First-principles data

According to r2SCAN+rVV10 and r2SCAN, TiBa2Se4 [P21/m, no. 11] has a frequency of the most intense IR-active phonon of 362 1/cm, an integrated IR intensity (strongest peak) of 227 km/mol, a sum of infrared (IR) band intensities of 1228 km/mol and a max. polar LO freq. of 383 1/cm.
At the r2SCAN+rVV10 and HSE06 level, MnMg4Te5 [I-4, no. 82] shows a frequency of the most intense IR-active phonon of 242 1/cm, an integrated IR intensity (strongest peak) of 640 km/mol, a sum of infrared (IR) band intensities of 2366 km/mol and a max. polar LO freq. of 286 1/cm.
According to r2SCAN, cuprite copper(I) oxide has a frequency of the most intense IR-active phonon of 646 1/cm, an integrated IR intensity (strongest peak) of 588 km/mol, a sum of infrared (IR) band intensities of 601 km/mol and a max. polar LO freq. of 670 1/cm.
At the r2SCAN level, Sn2Rb2O3 [R-3m, no. 166] shows a frequency of the most intense IR-active phonon of 541 1/cm, an integrated IR intensity (strongest peak) of 4006 km/mol, a sum of infrared (IR) band intensities of 5229 km/mol and a max. polar LO freq. of 730 1/cm.
According to r2SCAN, SrGeOS [Pbcm, no. 57] has a frequency of the most intense IR-active phonon of 463 1/cm, an integrated IR intensity (strongest peak) of 727 km/mol, a sum of infrared (IR) band intensities of 2300 km/mol and a max. polar LO freq. of 647 1/cm.
At the r2SCAN level, Li2OHI [Pnma, no. 62] shows a frequency of the most intense IR-active phonon of 3690 1/cm, an integrated IR intensity (strongest peak) of 388 km/mol, a sum of infrared (IR) band intensities of 1880 km/mol and a max. polar LO freq. of 3700 1/cm.
According to r2SCAN+rVV10 and r2SCAN, ZnMgTe2 [Cm, no. 8] has a frequency of the most intense IR-active phonon of 249 1/cm, an integrated IR intensity (strongest peak) of 143 km/mol, a sum of infrared (IR) band intensities of 809 km/mol and a max. polar LO freq. of 301 1/cm.
According to r2SCAN+rVV10 and r2SCAN, Al2SrBa2As4 [C2/m, no. 12] has a frequency of the most intense IR-active phonon of 245 1/cm, an integrated IR intensity (strongest peak) of 722 km/mol, a sum of infrared (IR) band intensities of 2960 km/mol and a max. polar LO freq. of 376 1/cm.
According to r2SCAN, calcium nitride [C2/m, no. 12] has a frequency of the most intense IR-active phonon of 360 1/cm, an integrated IR intensity (strongest peak) of 1003 km/mol, a sum of infrared (IR) band intensities of 4731 km/mol and a max. polar LO freq. of 578 1/cm.
At the r2SCAN level, Al2YN3 [Cmc21, no. 36] shows a frequency of the most intense IR-active phonon of 701 1/cm, an integrated IR intensity (strongest peak) of 1114 km/mol, a sum of infrared (IR) band intensities of 6943 km/mol and a max. polar LO freq. of 843 1/cm.
At the r2SCAN+rVV10 and r2SCAN level, In2Se2S [I41md, no. 109] shows a frequency of the most intense IR-active phonon of 342 1/cm, an integrated IR intensity (strongest peak) of 338 km/mol, a sum of infrared (IR) band intensities of 951 km/mol and a max. polar LO freq. of 359 1/cm.
At the r2SCAN+rVV10 and r2SCAN level, indium monosulfide [R-3m, no. 166] shows a frequency of the most intense IR-active phonon of 255 1/cm, an integrated IR intensity (strongest peak) of 467 km/mol, a sum of infrared (IR) band intensities of 528 km/mol and a max. polar LO freq. of 316 1/cm.
According to r2SCAN, RhErSr3O6 [R-3c, no. 167] has a frequency of the most intense IR-active phonon of 401 1/cm, an integrated IR intensity (strongest peak) of 1314 km/mol, a sum of infrared (IR) band intensities of 6384 km/mol and a max. polar LO freq. of 604 1/cm.
According to r2SCAN, beta-ThNa2F6 has a frequency of the most intense IR-active phonon of 272 1/cm, an integrated IR intensity (strongest peak) of 636 km/mol, a sum of infrared (IR) band intensities of 2201 km/mol and a max. polar LO freq. of 475 1/cm.
According to r2SCAN, NaScS2 [R-3m] has a frequency of the most intense IR-active phonon of 224 1/cm, an integrated IR intensity (strongest peak) of 1787 km/mol, a sum of infrared (IR) band intensities of 2141 km/mol and a max. polar LO freq. of 386 1/cm.
According to r2SCAN+U and HSE06, GaMnCaSrO5 [C2, no. 5] has a frequency of the most intense IR-active phonon of 582 1/cm, an integrated IR intensity (strongest peak) of 1153 km/mol, a sum of infrared (IR) band intensities of 7486 km/mol and a max. polar LO freq. of 770 1/cm.
According to r2SCAN, Ga3InN4 [Cm, no. 8] has a frequency of the most intense IR-active phonon of 502 1/cm, an integrated IR intensity (strongest peak) of 2160 km/mol, a sum of infrared (IR) band intensities of 7436 km/mol and a max. polar LO freq. of 715 1/cm.
According to r2SCAN+rVV10 and r2SCAN, MgBi2Te4 [R-3m, no. 166] has a frequency of the most intense IR-active phonon of 172 1/cm, an integrated IR intensity (strongest peak) of 986 km/mol, a sum of infrared (IR) band intensities of 3177 km/mol and a max. polar LO freq. of 238 1/cm.
According to r2SCAN and HSE06, SCBO [I-42m, no. 121] has a frequency of the most intense IR-active phonon of 1332 1/cm, an integrated IR intensity (strongest peak) of 3527 km/mol, a sum of infrared (IR) band intensities of 7100 km/mol and a max. polar LO freq. of 1424 1/cm.
According to r2SCAN, ZnCaSrP2 [Cmc21, no. 36] has a frequency of the most intense IR-active phonon of 258 1/cm, an integrated IR intensity (strongest peak) of 856 km/mol, a sum of infrared (IR) band intensities of 2440 km/mol and a max. polar LO freq. of 334 1/cm.
According to r2SCAN, Nb2Bi4O11 [P-1, no. 2] has a frequency of the most intense IR-active phonon of 131 1/cm, an integrated IR intensity (strongest peak) of 3074 km/mol, a sum of infrared (IR) band intensities of 29361 km/mol and a max. polar LO freq. of 847 1/cm.
At the PBEsol+U level, manganese phosphorus trisulfide [C2/m, no. 12] shows a frequency of the most intense IR-active phonon of 558 1/cm, an integrated IR intensity (strongest peak) of 477 km/mol, a sum of infrared (IR) band intensities of 1569 km/mol and a max. polar LO freq. of 589 1/cm.
According to r2SCAN+rVV10 and r2SCAN, VAg3Se4 [P-43m, no. 215] has a frequency of the most intense IR-active phonon of 306 1/cm, an integrated IR intensity (strongest peak) of 218 km/mol, a sum of infrared (IR) band intensities of 286 km/mol and a max. polar LO freq. of 310 1/cm.
At the r2SCAN level, NbScSr2O6 [C2/m, no. 12] shows a frequency of the most intense IR-active phonon of 235 1/cm, an integrated IR intensity (strongest peak) of 2736 km/mol, a sum of infrared (IR) band intensities of 14140 km/mol and a max. polar LO freq. of 754 1/cm.
At the r2SCAN+U and HSE06 level, SmVO3 [Pnma] shows a frequency of the most intense IR-active phonon of 422 1/cm, an integrated IR intensity (strongest peak) of 568 km/mol, a sum of infrared (IR) band intensities of 5114 km/mol and a max. polar LO freq. of 716 1/cm.
According to r2SCAN, AlInP2 [P-4m2, no. 115] has a frequency of the most intense IR-active phonon of 413 1/cm, an integrated IR intensity (strongest peak) of 841 km/mol, a sum of infrared (IR) band intensities of 1806 km/mol and a max. polar LO freq. of 450 1/cm.
According to r2SCAN, AlScMgO4 [R3m, no. 160] has a frequency of the most intense IR-active phonon of 329 1/cm, an integrated IR intensity (strongest peak) of 2030 km/mol, a sum of infrared (IR) band intensities of 5623 km/mol and a max. polar LO freq. of 811 1/cm.
At the r2SCAN+U and PBEsol+U level, monoclinic lanthanum cobalt manganite shows a frequency of the most intense IR-active phonon of 417 1/cm, an integrated IR intensity (strongest peak) of 1236 km/mol, a sum of infrared (IR) band intensities of 9630 km/mol and a max. polar LO freq. of 636 1/cm.
According to r2SCAN, SnMg2GeP4 [I-4, no. 82] has a frequency of the most intense IR-active phonon of 349 1/cm, an integrated IR intensity (strongest peak) of 1023 km/mol, a sum of infrared (IR) band intensities of 3098 km/mol and a max. polar LO freq. of 404 1/cm.
According to r2SCAN, dysprosium tungstate [C2/c, no. 15] has a frequency of the most intense IR-active phonon of 663 1/cm, an integrated IR intensity (strongest peak) of 3218 km/mol, a sum of infrared (IR) band intensities of 13816 km/mol and a max. polar LO freq. of 975 1/cm.
According to r2SCAN+rVV10 and HSE06, AmI2 [P21/c] has a frequency of the most intense IR-active phonon of 84 1/cm, an integrated IR intensity (strongest peak) of 37.4 km/mol, a sum of infrared (IR) band intensities of 167 km/mol and a max. polar LO freq. of 122 1/cm.
According to r2SCAN+rVV10 and r2SCAN, ZnMgSe2 [R3m, no. 160] has a frequency of the most intense IR-active phonon of 298 1/cm, an integrated IR intensity (strongest peak) of 348 km/mol, a sum of infrared (IR) band intensities of 918 km/mol and a max. polar LO freq. of 340 1/cm.